Simulation summary

With PBEsol, we obtain for SnFeAg₂SeS₃ (Pmn2₁, orthorhombic) (remark: not the ground state) a formation energy of -0.22 eV per atom.